First-principles data

Sc<sub>6</sub>InGa<sub>2</sub>S<sub>3</sub> (C2/m) | LDA (remark: doubtful: it includes the strain energy of another functional's geometry) | Sc<sub>2</sub>InS–Sc<sub>2</sub>GaS mixing energy (R-3m endmembers as reference): 19.88 meV per atom